Simulation summary

Within BEEF-vdW on rescaled rev-vdW-DF2 geometries, Al in place of one Co atom 0.2 Å below the Al/Co-terminated CoAl(110) surface (remark: the same calculation in rev-vdW-DF2 missed its lab check on pure metals) is found to have a ΔE for host + Al(s) → host with Al replacing one Co + Co(s, ferromagnetic) of 0.01 eV and an impurity segregation energy, E(this site) − E(same site type 4.1 Å deep) of -1.70 eV.
Within HSE, (Gd, Ta) co-doped monoclinic Hf₀.₅Zr₀.₅O₂ (P21/c) with 12.5% Gd and 12.5% Ta on the cation sites (stress-free, Hf₁₂Zr₁₂Gd₄Ta₄O₆₄ SQS supercell, one configuration) (remark: not checked against measurements) is found to have a shortest cell edge in the pseudocubic setting of 5.164 angstrom, an intermediate pseudocubic lattice parameter of 5.216 angstrom and a length of the longest pseudocubic cell edge of 5.341 angstrom.
the metathesis reaction RhCl(CO)₂(g) + SiH₃N(CH₃)₂(g) → Rh(N(CH₃)₂)(CO)₂(g) + SiH₃Cl(g) was studied in ωB97M-V//ωB97X-D3(BJ) (remark: not checked against measurements), where its H(products) − H(reactants) at 298 K equals 34.3 kJ mol⁻¹, its Gibbs free energy of reaction at 100 °C and 1 bar equals 42.3 kJ mol⁻¹, its Gibbs free energy of reaction at 200 °C and 1 bar equals 44.7 kJ mol⁻¹, its Gibbs free energy of reaction at 300 °C and 1 bar equals 47.3 kJ mol⁻¹ and its Gibbs free energy of reaction at 400 °C and 1 bar equals 49.9 kJ mol⁻¹.
the conversion of Ir(CH₃CH(CH₂)CH₃)(CO)₃ + H to Ir(CO)₃ + CH₃CH(CH₃)CH₃ (all species adsorbed) on the Al/Ir termination of IrAl(110) was studied in r2SCAN+rVV10//rev-vdW-DF2 (remark: this method puts whole depositions too far uphill), where its ΔE_rxn (species adsorbed separately) equals 0.00 eV.